Computed values

a free-standing (101) film of 6 cation layers cut from anatase (I41/amd) TiO2, 2×1 cell, bare, doped with 1 Be for Ti and 1 O vacancy per 39 Å² cell, dopants in the second cation layer | r²SCAN+rVV10 (remark: not checked against measurements) | average effective coordination number (ECN) of beryllium atoms: 4.0 | mean Be–ligand bond length: 1.657 angstrom | average net Bader charge per Be atom: 1.74 e | smallest separation between beryllium and a vacant oxygen site: 2.11 angstrom | mean bond-vector change far from the dopant atoms: 0.01 angstrom
vacuum-separated Hf₀.₅Zr₀.₅O₂ (001) slab containing 6 cation planes and constructed from the non-centrosymmetric orthorhombic structure (space group Pca2_1), P ∥ c, Hf/Zr layer-ordered, 1×2 supercell, passivated by 2 OH⁻ on the +P face and 2 H⁺ on the −P face, 1 Be_Hf + 1 V_O per 53 Å², dopants in the central layers | r²SCAN+rVV10 (remark: not checked against measurements; the doped film is only metastable) | average effective coordination number (ECN) of beryllium atoms: 3.3 | mean Be–ligand bond length: 1.609 angstrom | average net Bader charge per Be atom: 1.74 e | smallest separation between beryllium and a vacant oxygen site: 5.64 angstrom | mean bond-vector change far from the dopant atoms: 0.11 angstrom